Calculated properties

crystal  space group  theory  V/N [A^3/atom]
TiMoGe2 (titanium molybdenum germanide)  Imm2, no. 44  PBEsol  15.0